ZrNi6P4 (space group P-6m2, no. 187) / SevenNet-l3i5 (machine-learned potential) / shear modulus (Hill average) 50.80 GPa / Young's modulus (Hill average) 140.8 GPa / elastic constant C11 290.7 GPa / elastic constant C12 181.3 GPa / elastic constant C13 163.4 GPa / elastic constant C33 259.7 GPa
Ga2Al2N3Sb (space group C2, no. 5) / PET-OMAD-S (machine-learned potential) / shear modulus (Hill average) 67.43 GPa / Young's modulus (Hill average) 172.1 GPa / Poisson's ratio (Hill average) 0.276 / longitudinal speed of sound in a polycrystal 6.473 km/s / transverse speed of sound in a polycrystal 3.601 km/s / elastic Debye temperature 492.4 K
Cu2CdSiTe2S2 (space group Fmm2, no. 42) / MACE-MPA-0+D3(BJ) (machine-learned potential) / shear modulus (Hill average) 17.74 GPa / Young's modulus (Hill average) 48.65 GPa / highest zone-centre vibration of the computed cell 422.5 cm⁻¹ / energy of mixing from Cu2CdSiS4 and Cu2CdSiTe4 in the I-42m structure 36.98 meV/atom / Poisson's ratio (Hill average) 0.371 / longitudinal speed of sound in a polycrystal 4.045 km/s
Ba3SrAsSbBr2 (space group Pm, no. 6) / PET-MAD-S 1.6 (machine-learned potential) / shear modulus (Hill average) 15.43 GPa / Young's modulus (Hill average) 38.23 GPa / highest zone-centre vibration of the computed cell 144.4 cm⁻¹ / energy of mixing from Sr4AsSbBr2 and Ba4AsSbBr2 in the P2/m structure 6.196 meV/atom / Poisson's ratio (Hill average) 0.239 / longitudinal speed of sound in a polycrystal 3.157 km/s
In2Ga2N3As (space group P3m1) / PET-MAD-S 1.6 (machine-learned potential) / shear modulus (Hill average) 46.76 GPa / Young's modulus (Hill average) 124.2 GPa / elastic constant C11 185.2 GPa / elastic constant C12 89.45 GPa / elastic constant C13 78.78 GPa / elastic constant C33 218.9 GPa
Cu2ZnSnSeS3 (space group Cm, no. 8) / MACE-MPA-0 (machine-learned potential) / shear modulus (Hill average) 23.26 GPa / Young's modulus (Hill average) 61.97 GPa / highest zone-centre vibration of the computed cell 290.8 cm⁻¹ / energy of mixing from Cu2ZnSnS4 and Cu2ZnSnSe4 in the P-42m structure 3.487 meV/atom / Poisson's ratio (Hill average) 0.332 / longitudinal speed of sound in a polycrystal 4.411 km/s
PbSn3Te2Se2 (space group Cmmm, no. 65) / DFT-LDA / shear modulus (Hill average) 32.86 GPa / Young's modulus (Hill average) 81.82 GPa / highest zone-centre vibration of the computed cell 137.7 cm⁻¹ / Poisson's ratio (Hill average) 0.245 / longitudinal speed of sound in a polycrystal 3.704 km/s / transverse speed of sound in a polycrystal 2.153 km/s
RuCo2NiSi8 (space group P4/mmm, no. 123) / PET-OMat-S (machine-learned potential) / shear modulus (Hill average) 55.58 GPa / Young's modulus (Hill average) 149.6 GPa / elastic constant C11 214.3 GPa / elastic constant C12 133.5 GPa / elastic constant C13 137.8 GPa / elastic constant C33 211.4 GPa
NbMo2 (space group P4/nmm) / PET-MAD-S 1.6 (machine-learned potential) / shear modulus (Hill average) 70.12 GPa / Young's modulus (Hill average) 182.8 GPa / elastic constant C11 281.2 GPa / elastic constant C12 96.60 GPa / elastic constant C13 92.51 GPa / elastic constant C33 270.3 GPa
LaPdGa (space group P-6m2) / MACE-MPA-0 (machine-learned potential) / shear modulus (Hill average) 14.55 GPa / Young's modulus (Hill average) 40.67 GPa / elastic constant C11 96.12 GPa / elastic constant C12 81.29 GPa / elastic constant C13 50.67 GPa / elastic constant C33 68.61 GPa
ordered YSn0.25Ge0.75 (space group Cm, no. 8) / MACE-MPA-0 (machine-learned potential) / shear modulus (Hill average) 48.03 GPa / Young's modulus (Hill average) 118.3 GPa / highest zone-centre vibration of the computed cell 200.1 cm⁻¹ / energy of mixing from YSn and YGe in the Cmcm structure 24.37 meV/atom / Poisson's ratio (Hill average) 0.232 / longitudinal speed of sound in a polycrystal 4.813 km/s
ZrAuCu (space group I4mm) / SevenNet-0 (machine-learned potential) / shear modulus (Hill average) 19.74 GPa / Young's modulus (Hill average) 56.77 GPa / elastic constant C11 159.7 GPa / elastic constant C12 149.6 GPa / elastic constant C13 145.4 GPa / elastic constant C33 181.7 GPa
Cu2Ga2Se3S (space group C2, no. 5) / PET-OMAD-S (machine-learned potential) / shear modulus (Hill average) 28.67 GPa / Young's modulus (Hill average) 75.77 GPa / highest zone-centre vibration of the computed cell 315.9 cm⁻¹ / energy of mixing from CuGaSe2 and CuGaS2 in the I-42d structure 3.359 meV/atom / Poisson's ratio (Hill average) 0.321 / longitudinal speed of sound in a polycrystal 4.495 km/s
ordered TaSi0.5Ge0.5 (space group P2/m, no. 10) / PET-OMAD-S (machine-learned potential) / shear modulus (Hill average) 58.89 GPa / Young's modulus (Hill average) 158.8 GPa / Poisson's ratio (Hill average) 0.349 / longitudinal speed of sound in a polycrystal 4.589 km/s / transverse speed of sound in a polycrystal 2.212 km/s / elastic Debye temperature 294.1 K
Sc2PC (space group R-3m) / MACE-MPA-0 (machine-learned potential) / shear modulus (Hill average) 67.47 GPa / Young's modulus (Hill average) 172.6 GPa / elastic constant C11 185.9 GPa / elastic constant C12 75.42 GPa / elastic constant C13 109.7 GPa / elastic constant C33 233.7 GPa
ScCuSTe (space group C2/m, no. 12) / DFT (PBEsol) / shear modulus (Hill average) 29.66 GPa / Young's modulus (Hill average) 75.91 GPa / highest zone-centre vibration of the computed cell 304.0 cm⁻¹ / Poisson's ratio (Hill average) 0.280 / longitudinal speed of sound in a polycrystal 4.273 km/s / transverse speed of sound in a polycrystal 2.363 km/s